Simulation summary

## the reaction cyclo[CH(CH2CH3)CH2CH2CH2CH2]* → cyclo[C(CH2CH3)CH2CH2CH2CH2]* + H* on Ir(211)
harmonic transition-state theory on rev-vdW-DF2 results
remark: this method missed its lab check on barriers
log10 of the forward rate constant in s⁻¹ (200 °C): 8.7
log10 of the forward rate constant in s⁻¹ (300 °C): 9.4
log10 of the forward rate constant in s⁻¹ (400 °C): 9.8
log10 of the backward rate constant in s⁻¹ (300 °C, per site at unit coverages): 3.9
log10 of the reaction probability per collision from the gas (300 °C): 0.0

## gaseous Zr(MeCp)2(OMe), name: methoxobis(methylcyclopentadienyl)zirconium
ωB97X-D3(BJ) results
Hirshfeld charge on the Zr atom: 0.41 e
least positive Hirshfeld charge on one methylcyclopentadienyl ligand: -0.08 e
most positive Hirshfeld charge on one methylcyclopentadienyl ligand: -0.07 e
Hirshfeld charge on the methoxo ligand: -0.25 e
Hirshfeld spin population on the Zr atom: 0.77
lowest Hirshfeld spin population on one methylcyclopentadienyl ligand: 0.11

## free-standing pristine monolayer 1H-MoSe2, in a periodic sheet of 81 atoms
r²SCAN+rVV10 results
net spin moment: 0.00 μB
radius of the widest straight channel through the sheet (to the nuclei): 1.91 Å

## short-circuited Mo(110)/Hf₀.₅Zr₀.₅O₂(001)/Mo(110) capacitor with a polar Pca2_1 film, 8 cation planes thick, ordered alloy, bcc Mo strained to fit the film, abrupt single-domain model, polarization counted from cubic fluorite, with 1/6 O removed for each outermost cation at its top interface, polarized toward the top interface
RPBE on r²SCAN+rVV10 geometries results
remark: not checked against measurements
shift of the top interface's electron barrier from the stoichiometric interface's: 0.09 eV

## adsorbed CH₃CH₂C(O)CHCHCCH on Mo(110)
optB88-vdW//rev-vdW-DF2 results
remark: the same calculation in rev-vdW-DF2 missed its lab check
adsorption energy (negative if bound): -5.99 eV
formation energy (against CH4(g), H2O(g) and H2(g)): 3.94 eV

## gas-phase ion-pair formation e⁻ + ZnEt(NHMe) → ZnEt⁻ + NHMe⁺ (rearranged) + e⁻
B2GP-PLYP-D3(BJ)//ωB97X-D3(BJ) results
remark: not checked against measurements
thermochemical threshold energy at 0 K: 8.40 eV

## MoI₂* + H* → MoI* + HI* on the Si-terminated (101̄1) surface of hexagonal MoSi₂
harmonic transition-state theory on r²SCAN+rVV10//rev-vdW-DF2 results
remark: the same calculation in rev-vdW-DF2 missed its lab check on barriers; the saddle is only one stage's, and another may be higher; DFT didn't follow the whole path
log10 of the forward rate constant in s⁻¹ (200 °C, per site at unit coverages): -5.2
log10 of the forward rate constant in s⁻¹ (300 °C, per site at unit coverages): -2.0
log10 of the forward rate constant in s⁻¹ (400 °C, per site at unit coverages): 0.2
log10 of the backward rate constant in s⁻¹ (300 °C, per site at unit coverages): 11.3

## a-In–Ga–Zn–O with cation ratio In:Ga:Zn = 1:3:2, O atom (neighbours Ga at 1.91 Å (which has 4 O), Ga at 1.95 Å (5 O), Zn at 2.20 Å (5 O), In at 2.33 Å (6 O)), defect-free quenched configuration #1, spectral broadening 1 eV, measured ZnO peak used as the energy calibration standard
LAK with a full core hole on r²SCAN geometries results
remark: such values missed their lab check; a learned potential made the glass
onset of the O K-edge absorption (where the cross-section reaches 0.25 Mb): 532.34 eV
centroid of the O K-edge absorption (over 528 to 548 eV): 538.24 eV
peak energy of the O K-edge absorption (1st of 4 peaks): 534.5 eV
peak energy of the O K-edge absorption (2nd of 4 peaks): 536.8 eV
peak energy of the O K-edge absorption (3rd of 4 peaks): 540.0 eV
peak energy of the O K-edge absorption (4th of 4 peaks): 546.0 eV

## 2×1-reconstructed Si(001), otherwise H-terminated, reaction SiH2Cl2(g) → SiHCl2* + H* (dissociative adsorption) at the two atoms of one dimer (bare Ge and bare Ge), A = 2.36 nm² per surface cell
HSE06-D3(BJ)//r²SCAN+rVV10 results
remark: r2SCAN+rVV10 missed its lab check on barriers
activation barrier (from the adsorbed state): 0.49 eV
transition-state energy (relative to the separated reactants): -0.05 eV
reverse barrier: 2.00 eV
overall barrier (largest rise from any state to a later one): 0.49 eV

## α-PbO₂ phase of TiO₂ with 1 tellurium in place of titanium per 16 formula units, stress σ = 0
r²SCAN+rVV10 results
remark: this method missed its lab check; these methods wrongly put other TiO2 phases below rutile; the α-PbO2-type cell's phonons weren't tested
energy relative to the rutile phase: -26.7 meV per formula unit

## gas-phase negative ion formation via e⁻ + AsI₂ → AsI + I⁻
B2GP-PLYP-D3(BJ)//ωB97X-D3(BJ) results
remark: not checked against measurements
thermochemical threshold energy at 0 K: -0.93 eV

## α-cristobalite SiO₂(101) slab terminated by 4.9 single Si–OH groups per nm² of surface, etch step (*NH)(*O)2SiF + CH3F(g) → (*NH)(*O)SiF2 + *OCH3 (CH3F breaking the Si-O back bond; NH in place of one of the site's O neighbours), simulation cell of 1.63 nm²
rev-vdW-DF2//r²SCAN+rVV10 results
remark: not checked against measurements
adsorption energy before reaction (negative if bound): -0.42 eV
reaction energy (from the separated reactants to the product): 1.11 eV
reaction energy (from the separated reactants to the product, at the best site found): 0.35 eV

## tetragonal SnO₂ (P42/mnm) with 4.17% of the Sn atoms replaced by Si (1.1×10²¹ cm⁻³), periodically repeated neutral dopants, lattice constants fixed at the undoped r2SCAN values, no SOC
HSE06 on r²SCAN geometries results
remark: not checked against measurements
number of free carriers per dopant in the host's bands: 0.00
calculated band gap of the undoped host: 2.828 eV
calculated gap between the doped cell's filled and empty bands (at the sampled k-points): 2.625 eV

## amorphous TiO₂ film surface with an areal OH density of 4.1/nm², inhibitor layer of ethanol (bound by EtOH + OH* → C2H5O* + H2O), A = 1.46 nm² per cell
optB88-vdW//r²SCAN+rVV10 results
remark: r2SCAN+rVV10 missed its lab check on layers' densities and losses; one patch of a glass that a learned potential made; sensitive to the site
saturation coverage (until sites run out or further molecules gain over 0.6 eV less than the first): 4.1 molecules per nm²

## a free-standing (101) film of 8 cation layers cut from polar orthorhombic (Pca21) HfO2, polar axis c, with 1 × (F⁻ added on the positive face and H⁺ added on the negative face) per 36 Å² cell
LDA on r²SCAN+rVV10 geometries results
remark: not checked against measurements
surface energy (mean of both faces, relative to the crystal and free HF at 0 K): 1.34 J/m²
energy relative to the bulk monoclinic (P21/c) phase and free HF at 0 K: 428.1 meV per cation
energy of the crystal that it was cut from relative to the bulk monoclinic (P21/c) phase: 48.6 meV per cation
energy change from the bare film (per pair of charges put on the faces, taking up HF, negative if favorable): -3.951 eV

## O/TiN(111) (1 ML in bulk-continuation N sites, 1/3 of the O present as OH), N atom (in C6H16N, which has no bond to the surface; bonded to H and 3 C; donating an H bond to O) of reacted NEt3 (turned into C6H16N (with H from the slab, with no bond to the surface)), adsorbate coverage of 1.08 per nm²
r²SCAN on r²SCAN+rVV10 geometries results
remark: an idealized termination; other products may be lower
Bader charge of N (ground state): -1.14 e

## amorphous InGaZnO4, O atom (bonded to 3 In; 3.29 Å from the defect) at interstitial H (charge -1; as H on metal; nearest metals In at 1.9 Å, In at 2.0 Å, Ga at 3.2 Å, Ga at 3.3 Å and Ga at 3.4 Å)
HSE06 on r²SCAN geometries results
remark: such values missed their lab check; a learned potential made the glass; usually not the lowest form at this charge; includes a lasting rearrangement of the glass
quadrupole coupling C_Q of ¹⁷O: 5.00 MHz

## aluminum (space group Fm3̄m, No. 225), interstitial oxygen paired with off-centre substitutional sulfur on the aluminum site, cell with 108 lattice sites, solute–solute distance 2.94 Å, 1 bridging host atom, O 4-fold and S 3-fold coordinated to Al
PBEsol on rescaled r²SCAN geometries results
remark: not checked against measurements; takes r2SCAN's k-mesh correction, which is too large for this functional; may include binding to the vacancy beside S
binding energy (positive if they attract): 0.211 eV

## the gas-phase abstraction Rh(acac)(cod) + H → Rh(cyclo[CH2CH2CHCHCH2CHCHCH])(acac) + H2, acac: acetylacetonate, cod: 1,5-cyclooctadiene
r²SCAN-D4//ωB97X-D3(BJ) results
remark: the same calculation in ωB97M-V missed its lab check on activation energies
activation enthalpy at 298 K (from separated reactants, doublet path): -16.9 kJ/mol

## gaseous SbH2(SiMe3), name: dihydrido(trimethylsilyl)antimony
ωB97X-D3(BJ) results
Sb-H distance (center to ligand): 1.704 Å
Sb-Si distance: 2.544 Å
H-Sb-H angle: 92 degrees
H-Sb-Si angle: 92 degrees

## formation of [Al(C₂H₆O₇P₂)(H₂O)₅]⁺ and H₂O from [Al(H₂O)₆]³⁺ and C₂H₆O₇P₂²⁻ in aqueous solution, ligand, in any protonation state: 1-hydroxyethane-1,1-diphosphonate
ωB97M-V/SMD//B3LYP-D4 with 12 explicit outer waters results
remark: this method missed its lab check; the method's mean absolute error on like measurements is 1.8 log units
log10 of the binding constant at 25 °C: 8.0
standard Gibbs energy of reaction at 25 °C: -45.9 kJ/mol

## wurtzite-structure Al₀.₇₅Sc₀.₂₅N containing 4.17 at.% magnesium and 4.17 at.% hafnium relative to total cations, no applied stress, one SQS realization with cell contents Al₃₂Sc₁₂Hf₂Mg₂N₄₈
DFT-LDA results
longitudinal sound speed along c at open circuit: 8.32 km/s

## titanium monosilicide (101) (space group Pnma, No. 62), outer planes as cut: TiSi/Ti/Ti/TiSi at depths of 0.0/1.0/1.4/2.4 Å, axes: 6.5 × 3.6 × 5.0 Å
optB88-vdW//rev-vdW-DF2 results
remark: not checked against measurements
work function: 4.42 eV

## H interstitial near the Al₂O₃/Al₀.₂₅Ga₀.₇₅N(0001) interface, 4.6 Å into the Al0.25Ga0.75N from interface 1, the Ga face, (0001), of Al0.25Ga0.75N against Al2O3, bonded to 1 N at charge +1, bonded to 1 Al + 2 Ga at charge -1
r²SCAN results
remark: one site in one model; its depth differs with its charge; the same calculation in HSE06 missed its lab check
transition level above valence band of Al0.25Ga0.75N (+1/-1): 2.33 eV

## clean NiAl(110) with adsorbed N₂, molecular adsorption, coverage 1.08 nm⁻²
rev-vdW-DF2 results
remark: the same calculation in r2SCAN+rVV10 missed its lab check
adsorption energy (negative if bound): -0.16 eV

## single adatom of Co on the Ta(110) substrate capped with one pseudomorphic Nb layer
r²SCAN+rVV10 results
remark: this method missed its lab check on metal adatoms; functionals disagree on its spin; the added element's arrangement is assumed
adsorption energy from the free atom (negative if bound): -4.094 eV

## gallium arsenide, oxygen interstitial, zero net charge
r²SCAN + T-matrix results
remark: not checked against measurements; rough, as an atom is too loosely held to be harmonic; its structure depends on the supercell's size
resonant phonon-scattering frequency: 0.69 THz

## dissociative electron capture by gaseous TiCl₃(NSi₂H₆) to form the TiCl₃⁻ anion and neutral NSi₂H₆
PBE0-D3(BJ)//ωB97X-D3(BJ) results
remark: not checked against measurements
thermochemical threshold energy at 0 K: 1.63 eV

## clean Ru(0001) surface versus an a-HfO₂ surface with 6.7 OH groups per nm², initial uptake of tetrakis(tert-butoxo)hafnium after the inhibitor 3-hexyne (100 Pa; a layer with a one-molecule gap in each cell wherever it stays), p_precursor = 10 Pa
transition-state theory on r²SCAN+rVV10 (no better than guessing on published processes) results
remark: this method missed its lab check on sticking probabilities; first steps on ideal surfaces, not a film's selectivity; one patch of a glass that a learned potential made; this approach missed its lab check on selectivity; uptake on Ru(0001) is rough
log10 of the uptake rate on Ru(0001) over that on HfO2 (150 °C): -14.7
log10 of the uptake rate on Ru(0001) over that on HfO2 (250 °C): -13.7
log10 of the uptake rate on Ru(0001) over that on HfO2 (350 °C): -13.0

## corundum (alumina), rhodium interstitial, q = -1
r²SCAN results
Bader charge of O (one atom 1.0 Å from the defect's centre): -1.50 e
Bader charge of Al (one atom 1.9 Å from the defect's centre): 2.45 e
Bader charge of Al (one atom 2.0 Å from the defect's centre): 2.51 e
Bader charge of Al (one atom 2.1 Å from the defect's centre): 2.45 e
Bader charge of Al (one atom 2.3 Å from the defect's centre): 2.44 e
Bader charge of O (one atom 2.7 Å from the defect's centre): -1.68 e

## breakdown of Al(CH₃)₂Cl₂ already adsorbed on Al/Co-terminated CoAl(110) into Al(CH₃)Cl₂* and CH₃*
harmonic transition-state theory on r²SCAN+rVV10//rev-vdW-DF2 results
remark: the same calculation in rev-vdW-DF2 missed its lab check on barriers; the barrier may be too low, as DFT didn't follow the whole path; no saddle, as the path falls straight to the products; the slab's lower magnetic state isn't used
log10 of the backward rate constant in s⁻¹ (300 °C, per site at unit coverages): 10.9

## (111)B-oriented GaAs with a clean 2×2 surface, neutral Sb atom on As's site, A = 1.66 nm² per surface cell
RPBE//r²SCAN+rVV10 results
remark: r2SCAN+rVV10 missed its lab check
segregation energy from the fifth atomic layer to an adatom's place (negative if favourable): -0.67 eV
segregation energy from the fifth atomic layer to the top atomic layer (a site that bears an adatom) (negative if favourable): -0.14 eV
segregation energy from the fifth atomic layer to the top atomic layer (a threefold site) (negative if favourable): -0.22 eV
segregation energy from the fifth atomic layer to the third atomic layer (negative if favourable): -0.03 eV